Simulation summary

| compound | symmetry | case | functional | EA [eV] |
|---|---|---|---|---|
| barium hafnium nitride (BaHfN₂) | P4/nmm | (001) surface plane, Ba-terminated, with N beneath, from the bulk band edges | r2SCAN | 0.36 |
| (001)-oriented C₈H₈CoN₄O₂S₂ surface | P2₁/c | HO-terminated, with H beneath, from the bulk band edges | HSE06 | 3.81 |
| (211)-oriented germanium difluoride surface | Pnma | terminated by half a layer of F, with F beneath, from the bulk band edges | r2SCAN+rVV10 | 2.74 |
| yttrium zinc oxide (Y₂ZnO₄) | C2/m | (001) surface plane, O-terminated, with Y beneath, from the bulk band edges | r2SCAN | 2.75 |
| barium zirconium oxide (Ba₄ZrO₆) | R3̄c | (011̄2) surface plane, O-terminated, with 2 Ba beneath, from the bulk band edges | r2SCAN | -0.71 |
| calcium lanthanum oxide (CaLa₂O₄) | Pnma | (100) surface plane, terminated by half a layer of Ca, with O beneath, from the bulk band edges | r2SCAN | 0.67 |
| (110)-oriented Sr₅Ge₂P₆ surface | Pbam | Sr-terminated, with P, Sr and GeP beneath, from the bulk band edges | HSE06 | 1.53 |
| (101)-oriented GaAlTeO₆ surface | P4₂nm | O-terminated, with Ga, O, O and Te beneath, from the bulk band edges | HSE06 | 4.54 |
| Sr4BiPO | I4mm | (110) surface, ending in half a plane of Sr over Sr2BiPO, from the bulk band edges | HSE06 | 0.86 |
| NH₄V(NH₃)O(PO₄) | P2₁ | (001) surface plane, H-terminated, with H, N and H beneath, from the bulk band edges | r2SCAN+U+rVV10 | 1.28 |
| hafnium titanium sulfide (Hf₂TiS₆) | C2/m | (201̄) surface plane, terminated by 3 S, with Hf₂Ti beneath, from the bulk band edges | HSE06 | 5.42 |
| calcium copper oxide (CaCu₃O₄) | Pm3̄n | (111) surface plane, Cu₃O₄-terminated, with Ca beneath, from the bulk band edges | r2SCAN | 5.27 |